mBEEF gives americium antimonide [R3̄m] a DOS within ~0.4 eV of EF of 1.929 states/eV per atom and a maximum spin magnetic moment on a single atom of 6.634 μ_B.
hybrid DFT (HSE06) predicts that neutral Va_Rh (next to 6 Ga and 3 Mg) in MgRhGa [P31m] (27-site supercell) has a DOS within ~0.4 eV of EF of 0.277 states/eV per atom.
hybrid DFT (HSE06) gives brownmillerite-type Ca₂MnAlO₅ a DOS within ~0.4 eV of EF of 0.003 states/eV per atom and a maximum spin magnetic moment on a single atom of 3.443 μ_B.
vdW-DF2 predicts that HfAg₄Au₄ [Cm] has a DOS within ~0.4 eV of EF of 0.483 states/eV per atom.
v2-sregTM gives Ti2Mo2S7Te [P3m1] a DOS within ~0.4 eV of EF of 0.341 states/eV per atom, a spin polarisation in the vicinity of the Fermi level of 15.88 % and a maximum spin magnetic moment on a single atom of 0.468 μ_B.
DFT (PBEsol) predicts that Ge substituting for Nb in cubic perovskite BaNbO3 [Pm-3m] (1 in 8) (remark: doubtful) has a DOS within ~0.4 eV of EF of 0.271 states/eV per atom.
r²SCAN+rVV10 gives Au substituting for Co (site 2 of 3) in Sr2RuCo3Ge4 [C222] (1 in 9) a DOS within ~0.4 eV of EF of 0.519 states/eV per atom, a spin polarisation in the vicinity of the Fermi level of -1.24 %, a cell spin magnetic moment of 3.373 μ_B and a maximum spin magnetic moment on a single atom of 1.228 μ_B.
HSE03 gives neutral Ca_Au in CaAuF₄ [I4/mcm] (24-site supercell) (remark: doubtful: the average over energy may be far from the value at the Fermi level itself, and can even change the other way) a DOS within ~0.4 eV of EF of 0.328 states/eV per atom.
AM05 gives Co₁₇Sb [P6̄m2] (distant pair) a DOS within ~0.4 eV of EF of 1.070 states/eV per atom, a spin polarisation in the vicinity of the Fermi level of -55.80 % and a maximum spin magnetic moment on a single atom of 1.651 μ_B.
DFT (r2SCAN) predicts that neutral Bᵢ in Sr₄RuFe₃O₁₂ [P4/mmm] (40-site supercell) (remark: doubtful) has a DOS within ~0.4 eV of EF of 0.192 states/eV per atom and a cell spin magnetic moment of 29 μ_B.
DFT (PBEsol) predicts that neutral Va_La (14-fold site) in La₅Ga₂Sn [I4/mcm] (32-site supercell) has a DOS within ~0.4 eV of EF of 1.187 states/eV per atom.
vdW-DF3-opt2 gives YRu₄As₆P₆ [R3̄] a DOS within ~0.4 eV of EF of 0.270 states/eV per atom.